- V_Si near the interface of HfO2/SiO2 on Si(110), Si region, 2.8 Å from its upper (110) boundary with SiO2 (interface no. 1), 4 Si in the site's first coordination shell: hybrid DFT (HSE06) (remark: one site in one model; one charge is only metastable; this method missed its lab check) transition level above valence band of Si (0/-2) 1.30 eV, transition level below conduction band of Si (0/-2) -0.17 eV, transition level above valence band of amorphous SiO2 (0/-2) 4.84 eV, transition level below conduction band of amorphous SiO2 (0/-2) 2.63 eV, transition level above valence band of amorphous HfO2 (0/-2) 4.16 eV, transition level below conduction band of amorphous HfO2 (0/-2) 1.40 eV
- P on Si's site near the interface of SiO2 on Si(001) (model 3), at a depth of 0.3 Å in the Si from interface 1: hybrid DFT (HSE06) (remark: one site in one model; this method missed its lab check) transition level above valence band of Si (+1/0) 1.08 eV